DFT results

GaNNbTi in P-6m2 | r2SCAN | absorption of a small sphere in water (400 to 700 nm): 13 μm²/μm³ | absorption of a small sphere in water (700 to 1350 nm): 5.9 μm²/μm³
Hf<sub>2</sub>PSn in P6<sub>3</sub>/mmc | r2SCAN | absorption of a small sphere in water (400 to 700 nm): 14 μm²/μm³ | absorption of a small sphere in water (700 to 1350 nm): 5.9 μm²/μm³
Al<sub>7</sub>Hf<sub>3</sub>Pd<sub>2</sub> in R-3m | r2SCAN | absorption of a small sphere in water (400 to 700 nm): 12 μm²/μm³ | absorption of a small sphere in water (700 to 1350 nm): 4.2 μm²/μm³
C<sub>2</sub>InMgTi<sub>4</sub> in P-6m2 | r2SCAN | absorption of a small sphere in water (400 to 700 nm): 15 μm²/μm³ | absorption of a small sphere in water (700 to 1350 nm): 6.7 μm²/μm³
SrCu3Ga in Imma | r2SCAN | absorption of a small sphere in water (400 to 700 nm): 27 μm²/μm³ | absorption of a small sphere in water (700 to 1350 nm): 4.0 μm²/μm³
Y2ScCu4Ge2Si2 in Immm | r2SCAN | absorption of a small sphere in water (400 to 700 nm): 12 μm²/μm³ | absorption of a small sphere in water (700 to 1350 nm): 5.0 μm²/μm³
F<sub>6</sub>RbZn<sub>2</sub> in P-31m | r2SCAN | absorption of a small sphere in water (400 to 700 nm): 15 μm²/μm³ | absorption of a small sphere in water (700 to 1350 nm): 7.7 μm²/μm³
Au<sub>3</sub>Cu<sub>2</sub>Pd<sub>3</sub> in Immm | r2SCAN | absorption of a small sphere in water (400 to 700 nm): 20 μm²/μm³ | absorption of a small sphere in water (700 to 1350 nm): 4.7 μm²/μm³
CaCu<sub>6</sub>Sn<sub>6</sub> in Immm | r2SCAN | absorption of a small sphere in water (400 to 700 nm): 11 μm²/μm³ | absorption of a small sphere in water (700 to 1350 nm): 2.9 μm²/μm³
Ag<sub>5</sub>RhY<sub>6</sub> in Cmmm | r2SCAN | absorption of a small sphere in water (400 to 700 nm): 31 μm²/μm³ | absorption of a small sphere in water (700 to 1350 nm): 8.0 μm²/μm³
Au<sub>2</sub>GaMg in P6<sub>3</sub>/mmc | r2SCAN | absorption of a small sphere in water (400 to 700 nm): 18 μm²/μm³ | absorption of a small sphere in water (700 to 1350 nm): 4.7 μm²/μm³
La2Mg15Al2 in R-3m | r2SCAN | absorption of a small sphere in water (400 to 700 nm): 11 μm²/μm³ | absorption of a small sphere in water (700 to 1350 nm): 2.5 μm²/μm³
Ni9PtGe2 in P4/mmm | r2SCAN | absorption of a small sphere in water (400 to 700 nm): 16 μm²/μm³ | absorption of a small sphere in water (700 to 1350 nm): 3.4 μm²/μm³
Al<sub>4</sub>Ca<sub>2</sub>Ga<sub>3</sub>In in P-4m2 | r2SCAN | absorption of a small sphere in water (400 to 700 nm): 8.6 μm²/μm³ | absorption of a small sphere in water (700 to 1350 nm): 4.7 μm²/μm³
Ag<sub>3</sub>AuBa<sub>4</sub> in Pmm2 | r2SCAN | absorption of a small sphere in water (400 to 700 nm): 39 μm²/μm³ | absorption of a small sphere in water (700 to 1350 nm): 8.6 μm²/μm³
Ag2AuBi in P4/mmm | r2SCAN | absorption of a small sphere in water (400 to 700 nm): 20 μm²/μm³ | absorption of a small sphere in water (700 to 1350 nm): 3.4 μm²/μm³